DFT results

We ran hybrid DFT (HSE06) on the (11-20) surface of LiCuClBr [P3m1] (3.9 Å film) and found that its electron affinity χ is 2.14 eV.